Calculated properties

Calculations on monoclinic KCuCoBr5 (space group C2/c) with HSE06 yield a theoretical bandgap energy of 1.9 eV.
Calculations on HgGeS (space group P3m1) with r2SCAN+rVV10 yield an electron effective mass in the ab plane of 0.16 mₑ and an effective mass of electrons along the crystallographic c axis of 0.33 mₑ.
Calculations on monoclinic Ta2MoSe6 (space group C2/m) with r2SCAN+rVV10 yield a C_abs/V of a small sphere in water (400–700 nm) of 11 μm²/μm³ and a C_abs/V of a small sphere in water (700–1350 nm) of 5.6 μm²/μm³.
With r2SCAN+U, we obtain for orthorhombic YMoO3 (space group Pnma) a 4d orbital population per Y atom (occupied states) of 1.2, a DOS-weighted average of E − E_VBM over occupied Y 4d states of -4.26 eV, a 4d orbital population per Mo atom (occupied states) of 4.1, a DOS-weighted average of E − E_VBM over occupied Mo 4d states of -2.81 eV, a 2p orbital population per O atom (occupied states) of 5.0 and a DOS-weighted average of E − E_VBM over occupied O 2p states of -3.84 eV.
Calculations on orthorhombic CuCoF7 (space group Imma) with r2SCAN+U yield a magnitude of the Co quadrupole coupling constant of 182 MHz and a maximum cobalt nuclear quadrupole resonance (NQR) frequency of 38.8 MHz.
With r2SCAN, we obtain for monoclinic InHf5S8 (space group C2/m) a CIELAB lightness of 54, a CIELAB a* (+ red, − green) of 8, a b* (CIELAB color) of -4 and a C*ab of 9.
Calculations on hexagonal KScS2 (space group P63/mmc) with r2SCAN yield a valence-band separation Ev1 − Ev2 of 0.00 eV.
With r2SCAN, we obtain for monoclinic Rb3Nd2YO6 (space group C2/m) an Y–O nearest-neighbor distance of 2.33 Å, a Nd–O nearest-neighbor distance of 2.41 Å and a Rb–O nearest-neighbor distance of 2.92 Å.